DFT results

compound & symmetry & functional & energy of mixing from K2CaSnO4 and Rb2CaSnO4 in the P2/m structure [meV/atom] \\
\hline
RbKCaSnO₄ & P2/m & optB88-vdW & -12.46 \\